DFT results

Q: What does HSE06//r²SCAN+rVV10 give for bare buckled-dimer Si(100), p(2×2) cell, following fluorine adsorption to 10.2 × 10¹⁴ cm⁻² (cell area 1.18 nm²) (remark: a rebuilt layer, which a real surface needn't reach; r2SCAN+rVV10 missed its lab check on level shifts)?
A: The valence band maximum of the slab relative to vacuum is -7.10 eV and the LUMO level of the slab relative to vacuum is -5.39 eV.

Task: estimate the r²SCAN+rVV10 result for the etch step (*O)SiF3 + HCl(g) → *OH + SiClF3(g) (HCl breaking the last Si-O back bond; once the site has reacted with 2 HF) on low-cristobalite SiO<sub>2</sub>(101) surface with 4.9 F per 100 Å² (in-plane cell area of 1.63 nm²).
Answer: position of the slab's highest occupied electronic level after the step and loss of any gaseous product (vacuum level set to zero) -9.11 eV, lowest unoccupied eigenvalue of the reacted slab, referenced to the vacuum level, with no gas-phase products present -2.33 eV and Δμ per cell along the outward normal (final minus initial surface, any gaseous product removed) -0.04 e Å